| Compound | Space group | Case | Theory | Result |
|---|---|---|---|---|
| Mn₄PtPdNi₂ | Cmmm | at a pressure of 10 GPa | PBEsol+DMFT | largest lasting moment of a d shell in the paramagnet 2.863 μB; largest instantaneous moment of a d shell 3.212 μB |
| Ti₃Cu₄ | I4/mmm | -2.4% axial strain in the [001] direction | PBEsol+DMFT | largest lasting moment of a d shell in the paramagnet 0.354 μB; largest instantaneous moment of a d shell 1.694 μB; mass enhancement of the quasiparticles 1.321 |